1. Gd-doped antipolar orthorhombic Pbca ZrO2 with 6.25% Gd on the cation sites and 1.56% charge-compensating O vacancies on the O sites, zero stress, one Zr30Gd2O63 special quasirandom structure (SQS): r2SCAN+rVV10 (remark: not checked against measurements) shortest cell edge in the pseudocubic setting 5.052 Å, b_pc (a_pc ≤ b_pc ≤ c_pc) 5.116 Å, longest pseudocubic axis 5.277 Å
2. Sr-substituted HfO2 in the monoclinic P21/c structure (6.25% of cation sites, filled layer by layer in adjacent planes normal to the polar phase's c axis) with charge-balancing vacancies on 3.12% of the O sublattice, Hf30Sr2O62 periodic cell, no epitaxial constraint, relaxed lattice: PBEsol (remark: not checked against measurements) shortest cell edge in the pseudocubic setting 5.142 Å, b_pc (a_pc ≤ b_pc ≤ c_pc) 5.189 Å, longest pseudocubic axis 5.283 Å
3. Ce:HfO2 in the non-polar Pbcn phase, 6.25% Ce on cation sites, coherent with the (111) plane of the polar phase at +1% biaxial strain, in its own most stable orientation, one SQS supercell (Hf30Ce2O64): r²SCAN (remark: not checked against measurements) shortest cell edge in the pseudocubic setting 5.029 Å, b_pc (a_pc ≤ b_pc ≤ c_pc) 5.214 Å, longest pseudocubic axis 5.524 Å
4. HfO2 in the polar orthorhombic phase (space group Pca2_1, No. 29) with uncompensated V_O on 1.56% of O sites, Hf32O63 supercell in its lowest-energy orientation, clamped to the 0% biaxially strained (111) plane of the polar phase: LDA (remark: not checked against measurements) shortest cell edge in the pseudocubic setting 4.976 Å, b_pc (a_pc ≤ b_pc ≤ c_pc) 4.988 Å, longest pseudocubic axis 5.179 Å
5. Ti-doped tetragonal Hf0.5Zr0.5O2 (P42/nmc) with 12.5% of the cation sites substituted, zero stress, one Hf14Zr14Ti4O64 special quasirandom structure (SQS): PBEsol (remark: not checked against measurements; the tetragonal cell is distorted, and is tetragonal only on average) shortest cell edge in the pseudocubic setting 5.039 Å, b_pc (a_pc ≤ b_pc ≤ c_pc) 5.042 Å, longest pseudocubic axis 5.212 Å
6. tetragonal (P42/nmc) HfO2:Y,F with Y at a cation-site fraction of 6.25% and F at an anion-site fraction of 3.12%, zero stress, one Hf30Y2O62F2 special quasirandom structure (SQS): LDA (remark: not checked against measurements; the tetragonal cell is distorted, and is tetragonal only on average) shortest cell edge in the pseudocubic setting 5.026 Å, b_pc (a_pc ≤ b_pc ≤ c_pc) 5.035 Å, longest pseudocubic axis 5.113 Å
7. Al-doped antipolar orthorhombic Pbca ZrO2 with 6.25% Al on the cation sites and 1.56% charge-compensating O vacancies on the O sites, coherent with the (111) plane of the polar phase at 0% biaxial strain, in its own most stable orientation, one SQS supercell (Zr30Al2O63): LDA (remark: not checked against measurements) shortest cell edge in the pseudocubic setting 4.999 Å, b_pc (a_pc ≤ b_pc ≤ c_pc) 5.028 Å, longest pseudocubic axis 5.180 Å
8. Hf0.5Zr0.5O2 (Pca2₁) doped with Ge at 6.25% of the cation sublattice, coherent with the (001) plane of the polar phase at -3% biaxial strain, in its own most stable orientation, one SQS supercell (Hf15Zr15Ge2O64): LDA (remark: not checked against measurements) shortest cell edge in the pseudocubic setting 4.827 Å, b_pc (a_pc ≤ b_pc ≤ c_pc) 5.058 Å, longest pseudocubic axis 5.261 Å
9. polar orthorhombic (Pca21) HfO2 with Ti on 6.25% of the cation sites, clamped to the polar phase's (001) plane at -2% biaxial strain, in its own lowest orientation, one quasi-random Hf30Ti2O64 cell: PBEsol (remark: not checked against measurements) shortest cell edge in the pseudocubic setting 4.899 Å, b_pc (a_pc ≤ b_pc ≤ c_pc) 5.114 Å, longest pseudocubic axis 5.234 Å
10. aluminum and scandium co-doped monoclinic ZrO2 (P21/c) on 6.25% and 6.25% of cation sites respectively, with 3.12% of O sites vacant for charge compensation, zero stress, one Zr28Al2Sc2O62 special quasirandom structure (SQS): r2SCAN+rVV10 (remark: not checked against measurements) shortest cell edge in the pseudocubic setting 5.137 Å, b_pc (a_pc ≤ b_pc ≤ c_pc) 5.177 Å, longest pseudocubic axis 5.273 Å
11. orthorhombic antipolar ZrO2 (space group No. 61, Pbca) containing titanium on 6.25% of its cation sites, coherent with the (111) plane of the polar phase at -2% biaxial strain, in its own most stable orientation, one SQS supercell (Zr30Ti2O64): LDA (remark: not checked against measurements) shortest cell edge in the pseudocubic setting 4.937 Å, b_pc (a_pc ≤ b_pc ≤ c_pc) 4.981 Å, longest pseudocubic axis 5.157 Å
12. orthorhombic antipolar ZrO2 (space group No. 61, Pbca) containing tin on 6.25% of its cation sites, zero stress, one Zr30Sn2O64 special quasirandom structure (SQS): LDA (remark: not checked against measurements) shortest cell edge in the pseudocubic setting 4.986 Å, b_pc (a_pc ≤ b_pc ≤ c_pc) 5.030 Å, longest pseudocubic axis 5.208 Å
13. tetragonal (P42/nmc) HfO2 with Gd on 6.25% of the cation sites, Ce on 3.12% of the cation sites and compensating vacancies on 1.56% of the O sites, stress-free, one quasi-random Hf29Gd2CeO63 cell: LDA (remark: not checked against measurements) shortest cell edge in the pseudocubic setting 5.045 Å, b_pc (a_pc ≤ b_pc ≤ c_pc) 5.059 Å, longest pseudocubic axis 5.096 Å
14. antipolar orthorhombic (Pbca) HfO2 with Sn on 3.12% of the cation sites and uncompensated vacancies on 1.56% of the O sites, stress-free, one quasi-random Hf31SnO63 cell: LDA (remark: not checked against measurements) shortest cell edge in the pseudocubic setting 4.939 Å, b_pc (a_pc ≤ b_pc ≤ c_pc) 5.013 Å, longest pseudocubic axis 5.184 Å
15. antipolar orthorhombic (Pbca) Hf0.25Zr0.75O2 with uncompensated vacancies on 3.12% of the O sites, stress-free, one quasi-random Zr24Hf8O62 cell: LDA (remark: not checked against measurements) shortest cell edge in the pseudocubic setting 4.978 Å, b_pc (a_pc ≤ b_pc ≤ c_pc) 5.001 Å, longest pseudocubic axis 5.203 Å
16. tetragonal (P42/nmc) HfO2 with La on 12.5% of the cation sites and compensating vacancies on 3.12% of the O sites, with the dopants clustered on neighbouring sites, Hf28La4O62 periodic cell, no epitaxial constraint, relaxed lattice: r2SCAN+rVV10 (remark: not checked against measurements; the tetragonal cell is distorted, and is tetragonal only on average) shortest cell edge in the pseudocubic setting 5.133 Å, b_pc (a_pc ≤ b_pc ≤ c_pc) 5.156 Å, longest pseudocubic axis 5.213 Å
17. Cd-doped, O-deficient tetragonal HfO2 (P42/nmc) with Cd on 3.12% of cation sites and compensating vacancies on 1.56% of O sites, zero stress, one Hf31CdO63 special quasirandom structure (SQS): HSE06 (remark: not checked against measurements; the tetragonal cell is distorted, and is tetragonal only on average) shortest cell edge in the pseudocubic setting 5.071 Å, b_pc (a_pc ≤ b_pc ≤ c_pc) 5.086 Å, longest pseudocubic axis 5.204 Å
18. Ga-doped, O-deficient tetragonal Hf0.5Zr0.5O2 (P42/nmc) with Ga on 6.25% of cation sites and compensating vacancies on 1.56% of O sites, coherent with the (111) plane of the polar phase at -1% biaxial strain, in its own most stable orientation, one SQS supercell (Hf15Zr15Ga2O63): LDA (remark: not checked against measurements; the tetragonal cell is distorted, and is tetragonal only on average) shortest cell edge in the pseudocubic setting 5.012 Å, b_pc (a_pc ≤ b_pc ≤ c_pc) 5.026 Å, longest pseudocubic axis 5.102 Å
19. antipolar orthorhombic (Pbca) HfO2 with Mg on 3.12% of the cation sites and compensating vacancies on 1.56% of the O sites, clamped to the polar phase's (111) plane at +2% biaxial strain, in its own lowest orientation, one quasi-random Hf31MgO63 cell: PBEsol (remark: not checked against measurements) shortest cell edge in the pseudocubic setting 5.047 Å, b_pc (a_pc ≤ b_pc ≤ c_pc) 5.088 Å, longest pseudocubic axis 5.266 Å
20. tetragonal (P42/nmc) Hf0.5Zr0.5O2 with Y on 12.5% of the cation sites and compensating vacancies on 3.12% of the O sites, clamped to the polar phase's (111) plane at -2% biaxial strain, in its own lowest orientation, one quasi-random Hf14Zr14Y4O62 cell: PBEsol (remark: not checked against measurements) shortest cell edge in the pseudocubic setting 5.079 Å, b_pc (a_pc ≤ b_pc ≤ c_pc) 5.106 Å, longest pseudocubic axis 5.120 Å
21. Ce-doped tetragonal ZrO2 (P42/nmc) with 25% of the cation sites substituted, zero stress, one Zr24Ce8O64 special quasirandom structure (SQS): LDA shortest cell edge in the pseudocubic setting 5.117 Å, b_pc (a_pc ≤ b_pc ≤ c_pc) 5.121 Å, longest pseudocubic axis 5.168 Å
22. Mg-doped, O-deficient tetragonal Hf0.5Zr0.5O2 (P42/nmc) with Mg on 3.12% of cation sites and compensating vacancies on 1.56% of O sites, coherent with the (001) plane of the polar phase at +1% biaxial strain, in its own most stable orientation, one SQS supercell (Zr16Hf15MgO63): LDA (remark: not checked against measurements; the tetragonal cell is distorted, and is tetragonal only on average) shortest cell edge in the pseudocubic setting 4.999 Å, b_pc (a_pc ≤ b_pc ≤ c_pc) 5.046 Å, longest pseudocubic axis 5.240 Å
23. monoclinic ZrO2, space group P21/c, with La on 6.25% and Mo on 3.12% of cation sites, zero stress, one Zr29La2MoO64 special quasirandom structure (SQS): r²SCAN (remark: not checked against measurements) shortest cell edge in the pseudocubic setting 5.197 Å, b_pc (a_pc ≤ b_pc ≤ c_pc) 5.220 Å, longest pseudocubic axis 5.413 Å
24. lanthanum and yttrium co-doped monoclinic Hf0.5Zr0.5O2 (P21/c) on 3.12% and 3.12% of cation sites respectively, with 1.56% of O sites vacant for charge compensation, zero stress, one Hf15Zr15LaYO63 special quasirandom structure (SQS): r²SCAN (remark: not checked against measurements) shortest cell edge in the pseudocubic setting 5.155 Å, b_pc (a_pc ≤ b_pc ≤ c_pc) 5.227 Å, longest pseudocubic axis 5.332 Å
25. polar orthorhombic (Pca21) Hf0.5Zr0.5O2 with Ca on 3.12% of the cation sites and compensating vacancies on 1.56% of the O sites, coherent with the (001) plane of the polar phase at +2% biaxial strain, in its own most stable orientation, one SQS supercell (Zr16Hf15CaO63): r²SCAN (remark: not checked against measurements) shortest cell edge in the pseudocubic setting 5.003 Å, b_pc (a_pc ≤ b_pc ≤ c_pc) 5.157 Å, longest pseudocubic axis 5.374 Å
26. Gd,Ge-codoped t-Hf0.5Zr0.5O2 (P42/nmc) with 6.25% Gd and 3.12% Ge on the cation sublattice and 1.56% of O sites vacant for charge compensation, zero stress, one Zr15Hf14Gd2GeO63 special quasirandom structure (SQS): PBEsol (remark: not checked against measurements) shortest cell edge in the pseudocubic setting 5.082 Å, b_pc (a_pc ≤ b_pc ≤ c_pc) 5.083 Å, longest pseudocubic axis 5.148 Å
27. Sn:HfO2, tetragonal P42/nmc, 6.25% cation-site substitution with 3.12% O-site vacancies that are not charge-compensated, zero stress, one Hf30Sn2O62 special quasirandom structure (SQS): r²SCAN (remark: not checked against measurements) shortest cell edge in the pseudocubic setting 5.071 Å, b_pc (a_pc ≤ b_pc ≤ c_pc) 5.076 Å, longest pseudocubic axis 5.220 Å
28. (La, Nb):ZrO2, antipolar orthorhombic Pbca, La/(all cations) = 3.12%, Nb/(all cations) = 3.12%, zero stress, one Zr30LaNbO64 special quasirandom structure (SQS): r²SCAN (remark: not checked against measurements) shortest cell edge in the pseudocubic setting 5.062 Å, b_pc (a_pc ≤ b_pc ≤ c_pc) 5.113 Å, longest pseudocubic axis 5.279 Å
29. orthorhombic antipolar Hf0.5Zr0.5O2 (space group No. 61, Pbca) containing silicon on 6.25% of its cation sites, coherent with the (111) plane of the polar phase at -3% biaxial strain, in its own most stable orientation, one SQS supercell (Hf15Zr15Si2O64): r²SCAN (remark: not checked against measurements) shortest cell edge in the pseudocubic setting 4.975 Å, b_pc (a_pc ≤ b_pc ≤ c_pc) 5.034 Å, longest pseudocubic axis 5.187 Å
30. monoclinic (P21/c) Hf0.5Zr0.5O2 with La on 6.25% of the cation sites, Ge on 3.12% of the cation sites and compensating vacancies on 1.56% of the O sites, stress-free, one quasi-random Zr15Hf14La2GeO63 cell: LDA (remark: not checked against measurements) shortest cell edge in the pseudocubic setting 5.096 Å, b_pc (a_pc ≤ b_pc ≤ c_pc) 5.166 Å, longest pseudocubic axis 5.262 Å
31. non-polar orthorhombic (Pbcn) Hf0.5Zr0.5O2 with Ce on 6.25% of the cation sites, clamped to the polar phase's (111) plane at +3% biaxial strain, in its own lowest orientation, one quasi-random Hf15Zr15Ce2O64 cell: PBEsol (remark: not checked against measurements) shortest cell edge in the pseudocubic setting 5.071 Å, b_pc (a_pc ≤ b_pc ≤ c_pc) 5.230 Å, longest pseudocubic axis 5.570 Å
32. tetragonal (P42/nmc) Hf0.5Zr0.5O2 with Co on 9.38% of the cation sites and compensating vacancies on 4.69% of the O sites, stress-free, one quasi-random Zr15Hf14Co3O61 cell: LDA (remark: not checked against measurements) shortest cell edge in the pseudocubic setting 5.010 Å, b_pc (a_pc ≤ b_pc ≤ c_pc) 5.019 Å, longest pseudocubic axis 5.093 Å